Within r2SCAN+rVV10, the reaction Si-O + HF → Si-F + H-O of one molecule with one Si-O bond in x = 1.5 composition of a-SiOₓ modeled by Si44O66 (at one 1.65 Å bond picked for a low transition state, with the attacked Si bonded to 3 O and 1 Si, and the leaving O to 2 Si at an angle of 136° to the bond, in the product) (remark: the glass is a bond-switching model) is found to have a Si···O separation of the attacked centre and the leaving atom of 3.49 Å, an interatomic distance from the attacked Si center to the F of the reacting molecule of 1.62 Å, a F(molecule)–H(transferred) distance of 1.79 Å and a distance of the transferred hydrogen atom from the leaving oxygen atom of 0.96 Å. The reaction Si-O + H2 → Si-H + H-O of one molecule with one Si-O bond in borophosphosilicate glass (Si28B6P4O75, B:P:Si = 3:2:14) (at one 1.62 Å bond picked for a low product, with the attacked Si bonded to 4 O, and the leaving O to 1 B and 1 Si at an angle of 121° to the bond, with the molecule beside it, before it reacts) was studied in r2SCAN+rVV10 (remark: the glass is a bond-switching model; other bonds change too), where its Si···O separation of the attacked centre and the leaving atom equals 1.62 Å, its separation between the Si under attack and the incoming molecule's attacking H equals 3.83 Å, its H–H separation between the attacking and transferring atoms of the molecule equals 0.75 Å and its distance of the transferred hydrogen atom from the leaving oxygen atom equals 3.15 Å. The reaction Si-O + NH3 → Si-NH2 + H-O of one molecule with one Si-O bond in x = 1.75 composition of a-SiOₓ modeled by Si40O70 (at one 1.63 Å bond picked as typical, with the attacked Si bonded to 3 O and 1 Si, and the leaving O to 2 Si at an angle of 147° to the bond, in the product) was studied in r2SCAN+rVV10 (remark: the glass is a bond-switching model; other bonds change too; the attacked bond doesn't fully break), where its Si···O separation of the attacked centre and the leaving atom equals 2.02 Å, its interatomic distance from the attacked Si center to the N of the reacting molecule equals 1.81 Å, its N(molecule)–H(transferred) distance equals 3.24 Å and its distance of the transferred hydrogen atom from the leaving oxygen atom equals 0.97 Å. Within r2SCAN+rVV10, the reaction Si-O + HCl → Si-Cl + H-O of one molecule with one Si-O bond in porous organosilicate glass (SiCOH) with a CH3:Si ratio of 2:3 (Si27C18O45H54 model) (transition state for attack on a representative 1.61 Å Si–O bond, attacked Si coordinated by 4 O, leaving O by 2 Si at 149° to that bond) (remark: the glass is a bond-switching model) is found to have a Si···O separation of the attacked centre and the leaving atom of 1.89 Å, an interatomic distance from the attacked Si center to the Cl of the reacting molecule of 2.43 Å, a Cl(molecule)–H(transferred) distance of 1.86 Å and a distance of the transferred hydrogen atom from the leaving oxygen atom of 1.01 Å. The reaction Si-O + H2O → Si-OH + H-O of one molecule with one Si-O bond in amorphous HfSiO4 (at one 1.62 Å bond picked as typical, with the attacked Si bonded to 4 O, and the leaving O to 2 Si at an angle of 133° to the bond, with the molecule beside it, before it reacts) was studied in r2SCAN+rVV10 (remark: a learned potential made the glass), where its Si···O separation of the attacked centre and the leaving atom equals 1.64 Å, its interatomic distance from the attacked Si center to the O of the reacting molecule equals 3.54 Å, its O(molecule)–H(transferred) distance equals 0.97 Å and its distance of the transferred hydrogen atom from the leaving oxygen atom equals 1.88 Å. Within r2SCAN+rVV10, the reaction Si-O + HF → Si-F + H-O of one molecule with one Si-O bond in vitreous SiO2 (once the molecule has reacted with one 1.62 Å bond between the attacked Si (bonded to 4 O) and the leaving O (bonded to 2 Si, bond angle 128°), selected for its low transition state) (remark: a learned potential made the glass) is found to have a Si···O separation of the attacked centre and the leaving atom of 3.72 Å, an interatomic distance from the attacked Si center to the F of the reacting molecule of 1.59 Å, a F(molecule)–H(transferred) distance of 1.69 Å and a distance of the transferred hydrogen atom from the leaving oxygen atom of 0.96 Å. Within r2SCAN+rVV10, the reaction Si-O + H2O → Si-OH + H-O of one molecule with one Si-O bond in amorphous CaMgSi2O6 (at one 1.91 Å bond picked for a low product, with the attacked Si bonded to 5 O, and the leaving O to 2 Si and 1 Mg at angles of 93° and 138° to the bond, in the product) (remark: a learned potential made the glass; other bonds change too) is found to have a Si···O separation of the attacked centre and the leaving atom of 2.99 Å, an interatomic distance from the attacked Si center to the O of the reacting molecule of 1.77 Å, an O(molecule)–H(transferred) distance of 3.66 Å and a distance of the transferred hydrogen atom from the leaving oxygen atom of 1.11 Å. Within r2SCAN+rVV10, the reaction Si-O + NH3 → Si-NH2 + H-O of one molecule with one Si-O bond in amorphous SiOCN with 11% H (modelled as Si40O40N18C10H14) (at one 1.68 Å bond picked for a low transition state, with the attacked Si bonded to 2 O, 1 N and 1 C, and the leaving O to 2 Si at an angle of 153° to the bond, in the product) (remark: the glass is a bond-switching model) is found to have a Si···O separation of the attacked centre and the leaving atom of 2.89 Å, an interatomic distance from the attacked Si center to the N of the reacting molecule of 1.69 Å, a N(molecule)–H(transferred) distance of 2.88 Å and a distance of the transferred hydrogen atom from the leaving oxygen atom of 0.97 Å. Within r2SCAN+rVV10, the reaction Si-O + H2 → Si-H + H-O of one molecule with one Si-O bond in amorphous Si36O75H6 cell representing SiO2 with one OH per six silicon atoms (initial state with the molecule next to one 1.64 Å bond chosen for a low-lying TS, where the attacked Si has 4 O neighbors and the leaving O has 2 Si, at 120° to that bond) (remark: the glass is a bond-switching model) is found to have a Si···O separation of the attacked centre and the leaving atom of 1.64 Å, a separation between the Si under attack and the incoming molecule's attacking H of 5.68 Å, a H–H separation between the attacking and transferring atoms of the molecule of 0.75 Å and a distance of the transferred hydrogen atom from the leaving oxygen atom of 5.42 Å. Within r2SCAN+rVV10, the reaction Si-O + NH3 → Si-NH2 + H-O of one molecule with one Si-O bond in amorphous MgSiO3 (at one 1.65 Å bond picked for a low transition state, with the attacked Si bonded to 4 O, and the leaving O to 1 Si and 2 Mg at angles of 93° and 113° to the bond, with the molecule beside it, before it reacts) (remark: a learned potential made the glass; other bonds change too) is found to have a Si···O separation of the attacked centre and the leaving atom of 1.66 Å, an interatomic distance from the attacked Si center to the N of the reacting molecule of 3.40 Å, a N(molecule)–H(transferred) distance of 1.02 Å and a distance of the transferred hydrogen atom from the leaving oxygen atom of 3.26 Å. The reaction Si-O + HCl → Si-Cl + H-O of one molecule with one Si-O bond in methyl-terminated OSG (SiCOH) with Me/Si ≈ 0.33 (Si30C10O55H30 cell) (initial state with the molecule next to one 1.62 Å bond chosen for a low-lying TS, where the attacked Si has 4 O neighbors and the leaving O has 2 Si, at 122° to that bond) was studied in r2SCAN+rVV10 (remark: the glass is a bond-switching model), where its Si···O separation of the attacked centre and the leaving atom equals 1.63 Å, its interatomic distance from the attacked Si center to the Cl of the reacting molecule equals 4.35 Å, its Cl(molecule)–H(transferred) distance equals 1.29 Å and its distance of the transferred hydrogen atom from the leaving oxygen atom equals 1.96 Å. The reaction Si-O + HBr → Si-Br + H-O of one molecule with one Si-O bond in organosilicate glass (SiCOH) with one methyl group to each Si (modelled as Si22C22O33H66) (at one 1.63 Å bond picked as typical, with the attacked Si bonded to 3 O and 1 C, and the leaving O to 2 Si at an angle of 133° to the bond, with the molecule beside it, before it reacts) was studied in r2SCAN+rVV10 (remark: the glass is a bond-switching model), where its Si···O separation of the attacked centre and the leaving atom equals 1.64 Å, its interatomic distance from the attacked Si center to the Br of the reacting molecule equals 3.89 Å, its Br(molecule)–H(transferred) distance equals 1.45 Å and its distance of the transferred hydrogen atom from the leaving oxygen atom equals 1.87 Å. The reaction Si-O + H2O → Si-OH + H-O of one molecule with one Si-O bond in SiCO glass without hydrogen (carbon content 9 at.%, represented by Si42C10O64) (precursor state, intact molecule beside a representative 1.63 Å bond in a 134° Si–O–Si bridge, target Si bound to 4 O, departing O to 2 Si) was studied in r2SCAN+rVV10 (remark: the glass is a bond-switching model), where its Si···O separation of the attacked centre and the leaving atom equals 1.64 Å, its interatomic distance from the attacked Si center to the O of the reacting molecule equals 3.03 Å, its O(molecule)–H(transferred) distance equals 0.97 Å and its distance of the transferred hydrogen atom from the leaving oxygen atom equals 2.14 Å. Within r2SCAN+rVV10, the reaction Si-O + H2 → Si-H + H-O of one molecule with one Si-O bond in phosphosilicate glass with one P to eight Si (modelled as Si32P4O74) (at one 1.62 Å bond picked as typical, with the attacked Si bonded to 4 O, and the leaving O to 2 Si at an angle of 148° to the bond, with the molecule beside it, before it reacts) (remark: the glass is a bond-switching model) is found to have a Si···O separation of the attacked centre and the leaving atom of 1.62 Å, a separation between the Si under attack and the incoming molecule's attacking H of 2.88 Å, a H–H separation between the attacking and transferring atoms of the molecule of 0.74 Å and a distance of the transferred hydrogen atom from the leaving oxygen atom of 2.73 Å. The reaction Si-O + H2O → Si-OH + H-O of one molecule with one Si-O bond in amorphous ZrSiO4 (at one 1.58 Å bond picked as typical, with the attacked Si bonded to 4 O, and the leaving O to 1 Si and 1 Zr at an angle of 140° to the bond, with the molecule beside it, before it reacts) was studied in r2SCAN+rVV10 (remark: a learned potential made the glass; other bonds change too), where its Si···O separation of the attacked centre and the leaving atom equals 1.58 Å, its interatomic distance from the attacked Si center to the O of the reacting molecule equals 3.65 Å, its O(molecule)–H(transferred) distance equals 0.99 Å and its distance of the transferred hydrogen atom from the leaving oxygen atom equals 3.04 Å. Within r2SCAN+rVV10, the reaction Si-O + H2 → Si-H + H-O of one molecule with one Si-O bond in organosilicate glass (SiCOH) with 25% of its bridges as Si-CH2-Si (Si32C16O48H32 model) (product of attack on a representative 1.63 Å Si–O bond, attacked Si initially coordinated by 4 O, leaving O by 2 Si at 144° to that bond) (remark: the glass is a bond-switching model) is found to have a Si···O separation of the attacked centre and the leaving atom of 3.15 Å, a separation between the Si under attack and the incoming molecule's attacking H of 1.45 Å, a H–H separation between the attacking and transferring atoms of the molecule of 2.28 Å and a distance of the transferred hydrogen atom from the leaving oxygen atom of 0.97 Å. Within r2SCAN+rVV10, the reaction Si-O + H2O → Si-OH + H-O of one molecule with one Si-O bond in vitreous Hf2Si2O5N2 (at one 1.7 Å bond picked as typical, with the attacked Si bonded to 3 O and 1 N, and the leaving O to 2 Si and 1 Hf at angles of 121° and 127° to the bond, in the product) (remark: a learned potential made the glass; other bonds change too) is found to have a Si···O separation of the attacked centre and the leaving atom of 3.15 Å, an interatomic distance from the attacked Si center to the O of the reacting molecule of 1.72 Å, an O(molecule)–H(transferred) distance of 2.47 Å and a distance of the transferred hydrogen atom from the leaving oxygen atom of 0.99 Å. Within r2SCAN+rVV10, the reaction Si-O + NH3 → Si-NH2 + H-O of one molecule with one Si-O bond in vitreous Si2N2O (molecule alongside, prior to cleavage of one 1.63 Å bond selected for a low saddle-point energy, between the attacked Si (bonded to 3 O, 1 N) and the leaving O (bonded to 2 Si, bond angle 120°)) (remark: a learned potential made the glass) is found to have a Si···O separation of the attacked centre and the leaving atom of 1.69 Å, an interatomic distance from the attacked Si center to the N of the reacting molecule of 1.94 Å, a N(molecule)–H(transferred) distance of 1.03 Å and a distance of the transferred hydrogen atom from the leaving oxygen atom of 2.45 Å. The reaction Si-O + HCl → Si-Cl + H-O of one molecule with one Si-O bond in fluorine-doped silicate glass (SiOF) with 7 at% F (Si36F8O68 supercell) (product of attack on a representative 1.62 Å Si–O bond, attacked Si initially coordinated by 4 O, leaving O by 2 Si at 142° to that bond) was studied in r2SCAN+rVV10 (remark: the glass is a bond-switching model), where its Si···O separation of the attacked centre and the leaving atom equals 3.25 Å, its interatomic distance from the attacked Si center to the Cl of the reacting molecule equals 2.03 Å, its Cl(molecule)–H(transferred) distance equals 2.53 Å and its distance of the transferred hydrogen atom from the leaving oxygen atom equals 0.96 Å.